Computed values

compound	symmetry	method	result
LiBiMg7Sn3O16	P1	HSE06 hybrid DFT	calculated min. direct gap 3.05 eV
CaPb2MgTe2O12	Cmm2	HSE06 hybrid DFT	calculated min. direct gap 1.81 eV; calculated Eg^SOC 1.84 eV